Simulation summary

Calculations on AlB2-type tungsten diboride with WC yield a density of states within about 0.4 eV of the Fermi energy of 0.435 states/eV per atom.
Calculations on Au2CdGeTe4 (I-4, #82) with PBEsol+D3(BJ) yield a density of states within about 0.4 eV of the Fermi energy of 0.212 states/eV per atom.
With DFT (PBEsol), we obtain for HfZrTaCu (I4/mmm, #139) a density of states within about 0.4 eV of the Fermi energy of 0.940 states/eV per atom, a Voigt–Reuss–Hill shear modulus of 38.27 GPa, an E_Hill of 105.3 GPa, a highest Γ-point phonon frequency of the simulation cell of 190.8 cm⁻¹, a ν_VRH of 0.376 and an aggregate compressional wave velocity VP of 4.050 km s⁻¹.
With DFT (r2SCAN), we obtain for Mg3Hf3NiPd5 (Cmm2, #35) (at 4 GPa) a density of states within about 0.4 eV of the Fermi energy of 0.536 states/eV per atom.
With rVV10, we obtain for Ta2V2WCr (P4mm, #99) a density of states within about 0.4 eV of the Fermi energy of 1.079 states/eV per atom.
With DFT (r2SCAN), we obtain for HfZrV10 (C2/m, #12) (+1.6% (001) biaxial strain, out-of-plane dimension fixed) a density of states within about 0.4 eV of the Fermi energy of 1.596 states/eV per atom, an E_strain of 7.674 meV atom⁻¹ and an average in-plane stress (σxx + σyy)/2 (tensile > 0) of 5.075 GPa.
Calculations on CaNi4S2O6 (P-3m1, #164) with DFT (r2SCAN) yield a density of states within about 0.4 eV of the Fermi energy of 0.310 states/eV per atom, a near-EF spin polarization of 94.73 %, a highest Γ-point phonon frequency of the simulation cell of 607.1 cm⁻¹ and a largest on-site spin moment of 0.686 μB.
Calculations on Hf3Nb3Au2 (R32, #155) with r²SCAN+rVV10 yield a density of states within about 0.4 eV of the Fermi energy of 0.634 states/eV per atom and an enthalpy of mixing ΔH_mix from the Pm-3n end members Nb3Au and Hf3Au of -55.83 meV atom⁻¹.
With DFT (PBEsol), we obtain for TaNbN2 (P-6, #174) (in the TaWN2 lattice) a density of states within about 0.4 eV of the Fermi energy of 0.165 states/eV per atom.
Calculations on TaVNbRu (Imma, #74) with DFT (LDA) yield a density of states within about 0.4 eV of the Fermi energy of 0.676 states/eV per atom.
With PBEsol+SOC, we obtain for B4Al2PSb5 (P3m1) a density of states within about 0.4 eV of the Fermi energy of 0.133 states/eV per atom.
With DFT (PBEsol), we obtain for Y2InP (C2/m, #12) a density of states within about 0.4 eV of the Fermi energy of 0.514 states/eV per atom.
Calculations on Ag (Fm-3m) with hybrid DFT (HSE06) yield a density of states within about 0.4 eV of the Fermi energy of 0.232 states/eV per atom.
With DFT (r2SCAN), we obtain for In5B2PSb6 (R3m, #160) a density of states within about 0.4 eV of the Fermi energy of 0.075 states/eV per atom.
Calculations on Mn2GeSiAs4 (I-4, #82) with BLYP (remark: not the ground state) yield a density of states within about 0.4 eV of the Fermi energy of 0.505 states/eV per atom, a near-EF spin polarization of -24.55 % and a largest on-site spin moment of 4.033 μB.
With DFT (r2SCAN), we obtain for V3Zn6AlGa2 (C2/m, #12) a density of states within about 0.4 eV of the Fermi energy of 0.328 states/eV per atom, a highest Γ-point phonon frequency of the simulation cell of 355.4 cm⁻¹ and an enthalpy of mixing ΔH_mix from the P4/mmm end members VZn2Ga and VZn2Al of 0.820 meV atom⁻¹.
With BEEF-vdW, we obtain for La2Ta3NbRu6 (I4mm, #107) a density of states within about 0.4 eV of the Fermi energy of 0.669 states/eV per atom.
Calculations on La2BiO2 (I4/mmm) with hybrid DFT (HSE06) yield a density of states within about 0.4 eV of the Fermi energy of 0.133 states/eV per atom.
Calculations on Cs4Mg2Pb2As3P (Fmm2, #42) with DFT (r2SCAN) yield a density of states within about 0.4 eV of the Fermi energy of 0.191 states/eV per atom.
With hybrid DFT (HSE06), we obtain for Ag4BC (P4/mmm, #123) a density of states within about 0.4 eV of the Fermi energy of 0.393 states/eV per atom.
Calculations on Pt3Au6ZnHg2 (Cmm2, #35) ((100) in-plane biaxial strain of +2%) with rev-vdW-DF2 yield a density of states within about 0.4 eV of the Fermi energy of 0.331 states/eV per atom.
Calculations on Ta2Nb2Fe (I4/mmm, #139) with DFT (LDA) yield a density of states within about 0.4 eV of the Fermi energy of 0.884 states/eV per atom, a near-EF spin polarization of 2.42 % and a largest on-site spin moment of 0.662 μB.
Calculations on Pd2InGa (Cmmm, #65) with r²SCAN+SOC yield a density of states within about 0.4 eV of the Fermi energy of 0.336 states/eV per atom.
With AM05, we obtain for Pt4Pd6LiAg (I4/mmm, #139) a density of states within about 0.4 eV of the Fermi energy of 1.299 states/eV per atom.